DFT results

Ca₂LaIr (#63)
functional: r2SCAN+rVV10
La 5d electron count per atom (filled states): 2.5
centre of gravity of the occupied La 5d states with respect to the Fermi energy: -1.88 eV
La 4f electron count per atom (filled states): 0.2
centre of gravity of the occupied La 4f states with respect to the Fermi energy: -2.19 eV
Ir 5d electron count per atom (filled states): 8.4
centre of gravity of the occupied Ir 5d states with respect to the Fermi energy: -2.47 eV